DFT results

r2SCAN+rVV10 gives polar orthorhombic (Pca21) ZrO2 with Dy on 12.5% of the cation sites and compensating vacancies on 3.12% of the O sites (stress-free, one quasi-random Zr28Dy4O62 cell) (remark: a more distorted form of the stress-free polar phase is lower) an effective coordination number (ECN) of Dy of 6.8, a mean bond length around Dy of 2.307 angstrom, an effective coordination number (ECN) of Zr of 6.5, a mean bond length around Zr of 2.137 angstrom, an effective coordination number (ECN) of O of 3.3 and a mean bond length around O of 2.149 angstrom.
r2SCAN+rVV10 gives t-HfO2:Dy (P42/nmc) with 12.5% Dy on the cation sublattice and 3.12% charge-compensating V_O on the O sublattice (stress-free, one quasi-random Hf28Dy4O62 cell) (remark: the tetragonal cell is distorted, and is tetragonal only on average) an effective coordination number (ECN) of Dy of 7.8, a mean bond length around Dy of 2.343 angstrom, an effective coordination number (ECN) of Hf of 6.7, a mean bond length around Hf of 2.135 angstrom, an effective coordination number (ECN) of O of 3.4 and a mean bond length around O of 2.154 angstrom.